DFT results

amorphous InGaZnO4 (cooled at 3 K/ps), O atom (bonded to 1 In and 3 Zn; 2.80 Å from the defect) at an O vacancy holding one H (charge +1; as H on metal; the missing O was bonded to 1 In, 1 Ga and 1 Zn; nearest metals In at 1.7 Å, Ga at 2.1 Å, Zn at 2.2 Å, Zn at 2.8 Å and Ga at 3.0 Å) / HSE06 on r2SCAN geometries (remark: such values missed their lab check; a learned potential made the glass) / ¹⁷O NMR quadrupolar coupling parameter C_Q -3.14 MHz